DFT results

1. Sc<sub>3</sub>BiAs<sub>4</sub>O<sub>16</sub> (P2, monoclinic): r²SCAN mean distance from Bi to its 8 nearest neighbours 2.439 Å, mean distance from Sc to its 8 nearest neighbours 2.283 Å